Calculated properties

r2SCAN+rVV10 predicts that an orthorhombic (Pca2_1) Hf0.5Zr0.5O2(001) ferroelectric capacitor with Mo(110) electrodes at zero bias (8 cation planes thick, ordered alloy, bcc Mo strained to fit the film, abrupt single-domain model, polarization counted from cubic fluorite, polarized from bottom to top, with one O vacancy between cation planes 5 and 6 from the bottom, on a site that is threefold in the bulk, one per 79 Å², neutral cell) (remark: not checked against measurements; the defect is spread over several sites) has a vacancy formation energy (relative to O2 at 0 K, uncorrected) of 6.64 eV, a number of electrons that the defect gives the bottom electrode's own atoms (Bader) of 0.22 and a number of electrons that the defect gives the top electrode's own atoms (Bader) of 0.19.
r²SCAN predicts that an O atom (bonded to 2 In and 1 Ga; 2.80 Å from the defect) at an O vacancy (charge 0; the missing O was bonded to 2 In and 1 Zn; nearest metals Zn at 1.6 Å, In at 1.9 Å, In at 2.5 Å, Ga at 3.0 Å and Ga at 3.5 Å) in low-density amorphous structure of InGaZnO4 at 4.75 grams per cubic centimetre (remark: such values missed their lab check; a learned potential made the glass) has a quadrupole coupling C_Q of ¹⁷O of 5.85 MHz and a field-gradient asymmetry η of 0.11.
HSE06-D3(BJ)//r2SCAN+rVV10 predicts that the etch step (*Si)SiH2Cl + HCl(g) → *SiH + SiH2Cl2(g) (HCl breaking the last Si-Si back bond) on (111)-oriented silicon in which every top surface atom carries one H atom (1.15 nm² cell) (remark: its k-points omit Γ, so the gap may be too wide) has a lowest unoccupied level of the slab (after the step, with any gaseous product gone, relative to vacuum) of -3.42 eV.
transition-state theory on r2SCAN+rVV10 gives the reaction [C4H9O3P]H* + Hf(NMe2)4 → [C4H9O3P]Hf(NMe2)3* + HNMe2 (Hf(NMe2)4 = tetrakis(dimethylamido)hafnium) at a full inhibitor layer of butylphosphonic acid (bound by BuPO3H2 + OH* → PC4H10O3* + H2O; 4.7 per nm²), less one molecule per cell, on amorphous Ta2O5 with 4.7 OH/nm² (1.27 nm² cell, gas at 10 Pa) (remark: not checked against measurements; one patch of a glass that a learned potential made; the reference layer relaxed to a lower form; the slab has a lower form; with estimated vibrations) a log10 of the prefactor of the reaction from the adsorbed state in s⁻¹ (250 °C) of 10.7, a log10 of the rate constant of the reaction from the adsorbed state in s⁻¹ (250 °C) of 11.2, a log10 of the reverse rate constant in s⁻¹ (250 °C) of 2.9, a Arrhenius activation energy of desorption of the gaseous product (250 °C) of 0.52 eV, a log10 of the prefactor of desorption of the gaseous product in s⁻¹ (250 °C) of 16.1 and a log10 of the rate constant of desorption of the gaseous product in s⁻¹ (250 °C) of 11.0.
r2SCAN+rVV10 gives SiH3(NMe2) adsorbed on α-cristobalite SiO2(101) with 4.9 Si-CH3 per nm² (coverage 0.61 per nm², intact) a net Bader charge on the adsorbate of 0.01 e and a vacuum level shift on adsorption of 0.10 eV.
r2SCAN-D4/SMD//B3LYP-D4 gives acetic acid-induced Ge–O scission in Ge(OH)3-OGe(OH)3 (a cluster mimicking GeO2) in aqueous medium (3 further explicit waters, etchant at 1 mol/L, associative path) (remark: this method missed its lab check) a Gibbs energy barrier at 25 °C (largest rise from the reactants or any minimum reached first) of 35.0 kJ/mol and a log10 of the Eyring rate per bond in s⁻¹ (25 °C, 1 mol/L of etchant) of 6.7.
LAK on r2SCAN geometries predicts that a Ga atom (bonded to 4 O at 1.80 to 1.86 Å) in amorphous In-Ga oxide (In:Ga = 1:1) (defect-free, quenched sample 1) (remark: such values missed their lab check; a learned potential made the glass) has a quadrupole coupling C_Q of ⁷¹Ga of -21.4 MHz.
ωB97M-V/SMD//B3LYP-D4 predicts that the aqueous cleavage of the Si-O bond of Si(C3H7)(OH)2-OSiH3 (a cluster model of a low-k film or a silane's monolayer) by HF (3 further explicit waters, etchant at 1 mol/L, associative path) (remark: this method missed its lab check) has a gas-phase electronic part of the Gibbs energy barrier at 25 °C of 14.4 kJ/mol, a continuum solvation part of the Gibbs energy barrier at 25 °C of -13.3 kJ/mol, a zero-point part of the Gibbs energy barrier at 25 °C of 9.5 kJ/mol, a thermal enthalpy part of the Gibbs energy barrier at 25 °C of -1.6 kJ/mol and an entropic (-TΔS) part of the Gibbs energy barrier at 25 °C of 55.6 kJ/mol.
HSE predicts that a Si self-interstitial (Si_i) in zinc-blende SiGe (an ordered alloy, charge +1, spin 1/2, about C1 symmetry, nucleus: Si with 5 Ge at 2.37 to 2.69 Å, 4.88 Å from the atom with the most spin) (remark: this charge is never the stable one; sensitive to the k-mesh; rough, as it's sensitive to the k-mesh; the isotropic part lacks core polarization) has an isotropic ²⁹Si hyperfine coupling a of -20.8 MHz and an axial ²⁹Si hyperfine coupling b (A∥ = a + 2b) of -3.51 MHz.
rev-vdW-DF2//r2SCAN+rVV10 gives the reaction Hf(Me2amd)2* + F* + H(Me2amd)(g) → Hf(Me2amd)3* + HF(g) (Me2amd = N,N'-dimethylacetamidinate) at a top Hf atom (originally bonded to already come out onto the surface, 6.3 Å from its site, and has 6 F) on fluorinated (-111) surface of monoclinic HfO2 with 18.3 F atoms per nm² (in a rebuilt form of the surface, 1.31 nm² cell) (remark: not checked against measurements; includes a rearrangement of the surface; the surface has many rebuilt forms, and lower ones may exist; the surface is metastable, as it has a lower form) a reaction energy of the ligand's uptake of 0.60 eV.
rev-vdW-DF2 gives a cluster of 6 Cu atoms on a MoTe2 monolayer (lowest form found, unreacted with the surface) (remark: the same calculation in r2SCAN+rVV10 missed its lab check) a binding energy per atom against isolated adatoms (positive if bound) of 0.97 eV, an energy to detach one atom as an isolated adatom of 1.73 eV, an energy per atom relative to the bulk metal of 1.28 eV, a binding energy per atom against free atoms (positive if bound) of 2.32 eV, an energy to split into adsorbed clusters of 4 and 2 atoms of 2.15 eV and an energy to split into adsorbed clusters of 3 and 3 atoms of 2.31 eV.
ωB97M-V without VV10//ωB97X-D3(BJ) gives gaseous GaCl(OEt) (name: chloro(ethoxo)gallium) (remark: not checked against measurements) a mean static electronic polarizability of 11.6 Å³.